Calculated properties

Pmmn Cu3Al(001) on Pm-3m RuAl(110) by r2SCAN+rVV10 -> interface separation energy 3.81 J/m², closest atomic contact across the interface 2.30 angstrom, contact potential difference Φ(film) − Φ(substrate) -0.04 eV
CuPd (110)/WO<sub>3</sub> (−101) (monoclinic tungsten trioxide type) by r2SCAN+rVV10 -> interface spacing 1.68 angstrom
TaRu (101) (P4/mmm) on top of LaSe (100) (Fm-3m) by r2SCAN+rVV10 -> interface separation energy 1.96 J/m², closest atomic contact across the interface 2.74 angstrom, contact potential difference Φ(film) − Φ(substrate) 2.40 eV
orthorhombic perovskite LaCrO₃(100) on rhombohedral ZnSnO₃(11-20) by r2SCAN+rVV10 -> interface separation energy 3.02 J/m², closest atomic contact across the interface 2.01 angstrom, dipole-induced potential shift at the interface -1.53 eV
P63/mmc Re(0001) on R3m GeTe(11-20) by r2SCAN+rVV10 -> closest atomic contact across the interface 2.45 angstrom, dipole-induced potential shift at the interface 0.45 eV
NdZn (110) (Pm-3m) on top of Mo<sub>3</sub>Te<sub>4</sub> (01-12) (R-3) by r2SCAN+rVV10 -> interface separation energy 1.56 J/m², closest atomic contact across the interface 2.64 angstrom, contact potential difference Φ(film) − Φ(substrate) -1.72 eV
film of a-BDyO<sub>3</sub> on GaN by r2SCAN with hybrid band edges (remark: a learned potential made the glass; this method failed a lab check: barrier for electrons; 4f levels left out) -> CBO (insulator minus the semiconductor) 2.566 eV
Sr<sub>2</sub>SnS<sub>4</sub> (010) (Ama2) on top of C (110) (Fd-3m) by r2SCAN+rVV10 -> closest atomic contact across the interface 1.90 angstrom
Ti<sub>2</sub>GaC (0001) (P6<sub>3</sub>/mmc) on top of AlN (0001)A (P6<sub>3</sub>mc) by r2SCAN+rVV10 with HSE06 band edges (remark: this method failed a lab check: a barrier's change between two metals on one substrate) -> electron Schottky barrier 2.91 eV, hole Schottky barrier 2.74 eV
interface between IrSi and ZnO (10-10) by r2SCAN -> interfacial energy per unit area (γ<sub>int</sub>) 0.97 J/m²
CdS (110) (F-43m) on top of ZnTe (110) (F-43m) by r2SCAN+rVV10 -> interface separation work (W<sub>sep</sub>) 1.03 J/m², minimum atom–atom separation across the interface 2.33 angstrom, dipole-induced energy shift at the interface 0.04 eV
junction between ZnCdS (56.25% Zn) and ZnSe, (001) orientation, at the in-plane lattice constant of Zn<sub>0.5625</sub>Cd<sub>0.4375</sub>S by HSE06 + spin-orbit coupling -> conduction band discontinuity ΔE<sub>c</sub> (positive if higher in the second layer) 0.346 eV, valence band discontinuity ΔE<sub>v</sub> (positive if higher in the first layer) -0.683 eV, calculated band gap E<sub>g</sub> of the first layer 2.666 eV, calculated band gap E<sub>g</sub> of the second layer 2.329 eV
TaMoN (001) (P4/nmm) on top of ZnP<sub>2</sub> (001) (P4<sub>3</sub>2<sub>1</sub>2) by r2SCAN+rVV10 -> closest atomic contact across the interface 2.10 angstrom, dipole-induced potential shift at the interface -1.13 eV
Ga in place of Si at the interface of TiSi(001) on Si(111), 1.95×10¹⁴ per cm² by r2SCAN (remark: the contact is strongly strained; an idealized interface; this method failed its lab check) -> substitutional impurity energy on the silicon site in the bulk region of TiSi, referenced to the principal interface site 0.52 eV
arsenic replacing germanium or silicon at the interface of PtSi(110) on Si<sub>0.5</sub>Ge<sub>0.5</sub>(111), areal density 1.25 × 10¹⁴ cm⁻² by HSE06 (remark: a nearly equal site gives another shift; the reference site may not be converged; a lone dopant may differ; an idealized interface; the same calculation in r2SCAN failed its lab check) -> impurity segregation energy (interface minus bulk Si<sub>0.5</sub>Ge<sub>0.5</sub>) -0.93 eV, impurity segregation energy (interface minus bulk PtSi) -1.75 eV, impurity transfer energy from bulk Si<sub>0.5</sub>Ge<sub>0.5</sub> to bulk PtSi 0.82 eV
FeCo (110) (Pm-3m) on top of Sb<sub>2</sub>S<sub>3</sub> (100) (Pnma) by r2SCAN+rVV10 -> closest atomic contact across the interface 2.17 angstrom, dipole-induced potential shift at the interface 0.32 eV
monolayer PbI<sub>2</sub> on an Al (111) electrode by r2SCAN+rVV10 -> unrelaxed work of adhesion 0.242 J/m², interface distance d 3.651 angstrom, WF of the contact 4.168 eV, vacuum-level shift ΔE<sub>vac</sub> upon sheet adsorption -0.099 eV
amorphous SmYO3 on GaN by r2SCAN (remark: a learned potential made the glass) -> mass density of the insulator 5.979 g/cm³, optical permittivity of the dielectric 3.863
ZrCl<sub>2</sub> (0001) (R3m) on top of YN (100) (Fm-3m) by r2SCAN+rVV10 -> interface separation energy 0.35 J/m², closest atomic contact across the interface 3.17 angstrom, dipole-induced potential shift at the interface -0.05 eV
junction between GaAs and AlAsSb (12.5% Sb), (001) orientation, at the in-plane lattice constant of AlP<sub>0.625</sub>Sb<sub>0.375</sub> by HSE06 + spin-orbit coupling -> conduction band discontinuity ΔE<sub>c</sub> (positive if higher in the second layer) 0.223 eV, valence band discontinuity ΔE<sub>v</sub> (positive if higher in the first layer) 0.401 eV, calculated band gap E<sub>g</sub> of the first layer 1.117 eV, calculated band gap E<sub>g</sub> of the second layer 1.741 eV
Pt (111)/Mg<sub>2</sub>SiO<sub>4</sub> (100) (olivine type) by r2SCAN+rVV10 -> interface spacing 2.15 angstrom
F-43m AlP(110) on Pnnm OsAs2(010) by r2SCAN+rVV10 -> interface separation energy 1.89 J/m², closest atomic contact across the interface 2.47 angstrom, dipole-induced potential shift at the interface 0.18 eV
Hf (0001)/HfO<sub>2</sub> (100) (polar orthorhombic hafnia structure) by r2SCAN+rVV10 (remark: this method failed a lab check: a work of adhesion's change between two substrates) -> work of interfacial separation per unit area 2.50 J/m², W<sub>adh</sub> (upper limit 2 × metal surface energy) 2.50 J/m², Young–Dupré contact angle 81 °
ZnAs (010) (Pbca) on top of Gd<sub>3</sub>BiO<sub>3</sub> (100) (C2/m) by r2SCAN+rVV10 -> interface separation energy 0.92 J/m², closest atomic contact across the interface 1.99 angstrom, dipole-induced potential shift at the interface 1.33 eV